DFT results

When Ca4BiTe2I(100) surface (I4/mmm) (15.8 Å thick film) is calculated with PBEsol, the electron affinity is 3.0 eV.